DFT results

With hybrid DFT (HSE06), we obtain for the (001) surface of ErMnO3 (Pnma) (5.2 Å film) a magnetic moment of 1.40 μB per atom.